Within r²SCAN, SrYSi4N7 (#186) is found to have a density of 4.18 g/cm³, an energy relative to competing phases of -3 meV per atom and an atomisation energy per atom of 5.94 eV per atom.
Fe3Co4In (#123) was studied in r²SCAN, where its formation energy per atom equals -0.10 eV per atom.
Li2Cu2ZrSe4 (#12) was studied in the RPA on the volume (on r²SCAN's orbitals), where its RPA equilibrium volume equals 19.17 Å³ per atom.
Ca6ZrSe8 (#225) was studied in r²SCAN+rVV10, where its shear modulus equals 32 GPa and its E equals 79 GPa.
Within r²SCAN, Sr2AlO4 (#139) is found to have a mean atomic volume of 12.9 Å³ per atom.
Within r²SCAN, the (331) facet of Cs2LiTlF6 (#225) is found to have a specific surface energy of 0.35 J m⁻².
Within HSE, Hg2CdS3 (Cc) is found to have a calculated band-gap energy of 0.95 eV.
Within GGA-PBEsol, DyAgSn (#186) is found to have a formation energy per atom of -0.66 eV per atom.
Ra2GaPS5 (Pnma) (no spin) was studied in r²SCAN+rVV10, where its mean atomic volume equals 27.9 Å³ per atom.
Within r²SCAN, Cs2TcCl6 (Fm-3m) is found to have a net magnetic moment μ of 0.00 μ_B/atom.
Within AFQMC on the volume (against r²SCAN), cubic PbZrO3 (#221) is found to have an auxiliary-field quantum Monte Carlo correction to the volume of -1.3 %.
The (01-12) facet of Sr2(CN2)F2 (#164) was studied in r²SCAN, where its specific surface energy equals 0.55 J m⁻².